DFT results

compound, space group, case, theory, remark, formation energy [eV per atom], expt.
Mo3Se5Te, No. 8, -, optB86b-vdW, doubtful: it includes the strain energy of another functional's geometry, -0.60, -
ZrTiSi2, No. 11, -, GGA-PBEsol, -, -0.90, -
InGaS2, R3m, "sheet, 1 layer", DFT-LDA, doubtful: it includes the strain energy of another functional's geometry, -0.63, -
SbI3Cl8, P-1, -, SevenNet-0+D3(BJ) (machine-learned potential), -, -0.70, -
ZrSnS2Se2, No. 8, "2D sheet, 1 layer", r²SCAN+rVV10, doubtful: it includes the strain energy of another functional's geometry, -0.98, -
Sr2PbO4-type Cd2SnO4, -, -, GGA-PBEsol, -, -1.41, -
Ga2AsCl, Pmn21, -, DFT-LDA, doubtful: it includes the strain energy of another functional's geometry, -0.51, -
chalcopyrite ZnGeP2, No. 122, -, GGA-PBE, -, -0.23, formation enthalpy -96.7 kJ/mol
KCl, -, -, PBE+D3(BJ), doubtful: it includes the strain energy of another functional's geometry, -2.10, formation enthalpy -436.7 kJ/mol (cubic)
Co2C, No. 58, -, PET-OMat-S (machine-learned potential), -, 0.08, formation enthalpy 16.8 kJ/mol (298 K)
K3Au3Sb2, No. 166, -, DFT-LDA, -, -0.40, -
MgCdGe2P4, I-4, -, MACE-MPA-0+D3(BJ) (machine-learned potential), -, -0.18, -
Ti5NbN6, No. 164, -, r²SCAN, -, -1.84, -
Y2AlSnSi2, No. 12, -, revPBE, -, -0.52, -
As2Te3, -, 2D sheet, RPBE+D3, doubtful: it includes the strain energy of another functional's geometry, 0.16, -
1T-TiSe2, -, -, r²SCAN, doubtful: it includes the strain energy of another functional's geometry, -1.27, -